Calculated properties

Q: What does SevenNet-l3i5 (machine-learned potential) give for the potassium thallium indium iodide K₃Tl₂InI₆ in Cm?
A: The VRH shear modulus G is 4.39 GPa, the VRH Young's modulus is 11.88 GPa, the highest Gamma-point phonon wavenumber of the calculated cell is 109.2 cm-1, the mixing energy relative to KTlI₂ and KInI₂ in the R3m structure is -0.937 meV atom⁻¹, the Poisson's ratio (Voigt–Reuss–Hill average) is 0.354 and the aggregate compressional wave velocity VP is 2.137 km/s.

Q: What does PET-OMat-S (machine-learned potential) give for the strontium palladium phosphide SrPd₂P₄ in I4/mmm?
A: The VRH shear modulus G is 36.59 GPa, the VRH Young's modulus is 97.05 GPa, the C11 is 159.2 GPa, the C12 is 49.78 GPa, the C13 is 70.80 GPa and the C33 is 136.3 GPa.

Q: What does PBEsol+D3(BJ) give for BaCaO₆RaW in F4̄3m?
A: The VRH shear modulus G is 72.60 GPa, the VRH Young's modulus is 183.8 GPa, the C11 is 259.4 GPa, the C12 is 66.77 GPa and the C44 is 60.01 GPa.

Q: What does PET-OMAD-S (machine-learned potential) give for WZ AlAs?
A: The VRH shear modulus G is 35.31 GPa, the VRH Young's modulus is 90.73 GPa, the ΔE relative to the ZB phase is 2.45 meV atom⁻¹, the Poisson's ratio (Voigt–Reuss–Hill average) is 0.285, the Vickers hardness HV from an empirical formula is 5.331 GPa and the aggregate compressional wave velocity VP is 5.636 km/s.
As measured, AlAs (F-43m) has a shear modulus of 44 GPa, a Young's modulus of 116 GPa, a Poisson's ratio of 0.27 and a longitudinal speed of sound of 5.7 km/s (approximate, derived from GaAs/AlAs superlattice line frequencies with elastic model, along growth axis, Raman folded acoustic phonons). As measured, AlAs (sphalerite, F-43m) has a microindentation hardness of 5 GPa (50 g load).

Q: What does MACE-MPA-0 (machine-learned potential) give for intermetallic Zr₃PdZn₂ in P4/mmm?
A: The VRH shear modulus G is 35.34 GPa, the VRH Young's modulus is 95.20 GPa, the C11 is 133.5 GPa, the C12 is 100.3 GPa, the C13 is 90.88 GPa and the C33 is 111.9 GPa.

Q: What does PET-OMat-S (machine-learned potential) give for Mn3ZnO4 in P-43m (remark: not the ground state)?
A: The VRH shear modulus G is 30.20 GPa, the VRH Young's modulus is 82.90 GPa, the highest Gamma-point phonon wavenumber of the calculated cell is 478.4 cm-1, the mixing energy relative to ZnO and MnO in the F4̄3m structure is -5.087 meV atom⁻¹, the Poisson's ratio (Voigt–Reuss–Hill average) is 0.373 and the aggregate compressional wave velocity VP is 5.790 km/s.

Q: What does SevenNet-l3i5 (machine-learned potential) give for the strontium rhodium gallium nitride Sr₂RhGaN in P4/mmm?
A: The VRH shear modulus G is 30.89 GPa, the VRH Young's modulus is 80.26 GPa, the C11 is 98.89 GPa, the C12 is 20.05 GPa, the C13 is 43.52 GPa and the C33 is 261.8 GPa.

Task: estimate the GFN1-xTB (tight binding) result for the indium aluminum phosphide InAl₅P₆ in C222.
Answer: VRH shear modulus G 33.39 GPa, VRH Young's modulus 86.38 GPa, Poisson's ratio (Voigt–Reuss–Hill average) 0.293, Vickers hardness HV from an empirical formula 5.042 GPa, aggregate compressional wave velocity VP 6.501 km/s and transverse wave speed cT in a polycrystalline solid 3.515 km/s

Q: What does PET-MAD-S 1.6 (machine-learned potential) give for the lead tin selenide PbSn₄Se₅ in C2/m?
A: The VRH shear modulus G is 24.87 GPa, the VRH Young's modulus is 63.83 GPa, the Poisson's ratio (Voigt–Reuss–Hill average) is 0.283, the aggregate compressional wave velocity VP is 3.580 km/s, the transverse wave speed cT in a polycrystalline solid is 1.969 km/s and the Debye temperature from elastic wave velocities is 215.5 K.

Task: estimate the MACE-MPA-0 (machine-learned potential) result for the yttrium lead oxide Y₆Pb₃O₂ in I4/mmm.
Answer: VRH shear modulus G 26.93 GPa, VRH Young's modulus 69.38 GPa, C11 89.05 GPa, C12 48.26 GPa, C13 26.76 GPa and C33 109.4 GPa

Task: estimate the PBEsol result for the lead hafnium oxide PbHfO₃ in R3m.
Answer: VRH shear modulus G 68.82 GPa, VRH Young's modulus 178.5 GPa, C11 262.7 GPa, C12 108.7 GPa and C13 94.27 GPa

Task: estimate the PBEsol result for the sodium aluminum hafnium oxide NaAlHfO₄ in I4̄.
Answer: VRH shear modulus G 21.06 GPa, VRH Young's modulus 53.62 GPa, C11 67.93 GPa, C12 25.38 GPa and C13 28.15 GPa